First-principles data

* an S vacancy with added Cl near the interface of amorphous HfO2 on monolayer WS2, 1.5 Å into the monolayer WS2 from interface 1: TASK (remark: one site in one model; a metastable level in HSE06; includes a wider rearrangement of the stack; the same calculation in HSE06 missed its lab check) transition level above valence band of monolayer WS2 (+1/0) 1.60 eV